First-principles data

double perovskite Ba2YSbO6 by DFT-HSE06 -> magnetic moment per atom 0.00 μB per atom
BaSr3Ag4 (space group Pm) by DFT-r2SCAN -> magnetic moment per atom 0.00 μB per atom